{"formula": "Co2 O9 Sr3 Ta1", "sg": "C2, #5", "xc": "r2SCAN+U", "mean electron mass [m_e]": 1.20}
{"formula": "Ca4 Fe1 O24 Si8 Zn3", "sg": "P1, #1", "xc": "r2SCAN+U", "mean electron mass [m_e]": 0.43}
{"formula": "Ca3 O12 Si3 Ti2", "sg": "Ia-3d, #230", "xc": "r2SCAN+U", "mean electron mass [m_e]": 15.00}
{"formula": "Al2 Au1 Cu1 Se4", "sg": "I-42m, #121", "xc": "r2SCAN", "mean electron mass [m_e]": 0.13}
{"formula": "Ag1 F1 Se1 Sn1", "sg": "P4/nmm, #129", "xc": "r2SCAN", "mean electron mass [m_e]": 0.62}
{"formula": "Cs1 Hf1 Li1 Se3", "sg": "Cmcm, #63", "xc": "r2SCAN+rVV10", "mean electron mass [m_e]": 0.54}
{"formula": "C10H6ClNO", "sg": "P2_1/c, #14", "xc": "r2SCAN+rVV10", "mean electron mass [m_e]": 20.00}
{"formula": "Ag1 F1 O3 S1", "sg": "C2/m, #12", "xc": "r2SCAN+rVV10", "mean electron mass [m_e]": 0.56}
{"formula": "Cr1 O8 P2 Sr1 Zn1", "sg": "P-1, #2", "xc": "r2SCAN+U", "mean electron mass [m_e]": 0.81}
{"formula": "RbK2AsBr6", "sg": "R3", "xc": "r2SCAN+rVV10", "mean electron mass [m_e]": 1.70}
{"formula": "Er1 Mo1 Na1 O8 W1", "sg": "I-4, #82", "xc": "r2SCAN", "mean electron mass [m_e]": 2.70}
{"formula": "Cl6 Na1 Ni1 Tl1", "sg": "P-31c, #163", "xc": "r2SCAN+U+rVV10", "mean electron mass [m_e]": 1.40}
{"formula": "MgHgSn2P4", "sg": "I-4", "xc": "r2SCAN+rVV10", "mean electron mass [m_e]": 0.10}
{"formula": "Ba1 O5 Pr2 Zn1", "sg": "I4/mcm, #140", "xc": "r2SCAN", "mean electron mass [m_e]": 0.76}
{"formula": "Ca2 F1 N1", "sg": "Fd-3m, #227", "xc": "r2SCAN", "mean electron mass [m_e]": 0.51}
{"formula": "Ge3 O4", "sg": "Pbam, #55", "xc": "r2SCAN", "mean electron mass [m_e]": 0.76}